| crystal | symmetry | functional | remark | heat of formation [eV/atom] |
|---|---|---|---|---|
| hexagonal Al$_3$In$_2$RhY$_3$ | P$\bar{6}$2m | optB88-vdW | doubtful: it includes the strain energy of another functional's geometry | -0.7 |
| tetragonal Ga$_3$RhSc$_4$ | P4/mmm | PET-OMAD-S (machine-learned potential) | - | -0.7 |
| tetragonal Al$_2$In$_3$AsSb$_4$ | I$\bar{4}$m2 | WC | doubtful: it includes the strain energy of another functional's geometry | -0.1 |
| monoclinic HgTi$_2$Cl$_4$ | C2/m | r²SCAN+D3(BJ) | - | -1.5 |
| orthorhombic GaZn$_2$Y$_9$ | Cmmm | DFT (PBEsol) | - | -0.2 |
| tetragonal Zr$_2$Si$_2$TeSe | P4mm | WC | doubtful: it includes the strain energy of another functional's geometry | -1.0 |
| rhombohedral Mo$_2$VTi$_2$ | R$\bar{3}$m | MACE-MPA-0 (machine-learned potential) | - | -0.1 |
| tetragonal Mn$_3$Nb$_2$Ta | P4/mmm | AM05 | doubtful: it includes the strain energy of another functional's geometry | -0.2 |
| orthorhombic Ag$_5$CuSc$_4$ | Cmmm | HSE06 hybrid DFT | - | -0.3 |
| SrCaCu4O4 | I-4m2 | DFT (PBEsol) | - | -1.4 |
| rhombohedral CdMg$_4$Te$_5$ | R3m | HSE06 hybrid DFT | - | -0.9 |
| hexagonal Sn$_3$PdLa$_3$Ge$_2$ | P$\bar{6}$2m | HSE06 hybrid DFT | doubtful: it includes the strain energy of another functional's geometry | -0.9 |
| monoclinic Pt$_4$Co$_3$W$_2$ | C2/m | DFT (PBEsol) | - | -0.2 |
| monoclinic HgCu$_2$SiTeS$_3$ | Cm | DFT (PBEsol) | - | -0.3 |
| NbRuNiAl | I-4m2 | r2SCAN meta-GGA | - | -0.5 |
| monoclinic Cr$_3$Mo$_2$C$_2$ | C2/m | HSE06 hybrid DFT | - | 0.4 |
| trigonal Cu$_3$O | P$\bar{3}$1m | r2SCAN meta-GGA | - | -0.3 |
| La3MnGaS7 | P63 | r2SCAN meta-GGA | not the ground state | -2.0 |
| tetragonal Ag$_2$Ta$_3$ | I4/mmm | r²SCAN+SOC | doubtful: it includes the strain energy of another functional's geometry | 0.2 |
| hexagonal In$_3$NiPt$_2$La$_3$ | P$\bar{6}$2m | HSE06 hybrid DFT | doubtful: it includes the strain energy of another functional's geometry | -1.0 |
| orthorhombic In$_5$Sb$_2$PS$_3$ | Pmm2 | HSE06 hybrid DFT | - | -0.4 |
| orthorhombic In$_2$PSb | Amm2 | N12 | doubtful: it includes the strain energy of another functional's geometry | 0.1 |
| monoclinic BaSb$_2$P | C2/m | r2SCAN meta-GGA | - | -0.6 |
| trigonal HgCd$_3$S$_2$Te$_2$ | P3m1 | PET-MAD-S 1.6+D3(BJ) (machine-learned potential) | - | -0.5 |